Computed values

When orthorhombic CsZnCd3PAs2 (space group Fmmm, #69) is calculated with SevenNet-l3i5 (machine-learned potential) (remark: doubtful: the cell and its end members may not have kept one structure), the CsZn4PAs2–CsCd4PAs2 mixing energy (P4/mmm endmembers as reference) is 10.60 meV atom⁻¹.